First-principles data

At the HSE level, Tc on Al's site in wurtzite AlN in P63mc (charge -1, spin 5/2, about C3v symmetry, nucleus: Al with 4 N at 1.84 to 1.91 Å, 3.12 Å from the atom with the most spin, mean of 6 alike) (remark: the isotropic part lacks core polarization) shows a ²⁷Al principal hyperfine constant A<sub>ii</sub> (smallest in magnitude) of 2.52 MHz, an intermediate-magnitude principal component of A(²⁷Al) of 3.18 MHz and a ²⁷Al principal hyperfine constant A<sub>ii</sub> (largest in magnitude) of 4.27 MHz.